Simulation summary

## MoMnSi [Amm2, orthorhombic]
r2SCAN meta-GGA results
formation energy: -0.2 eV per atom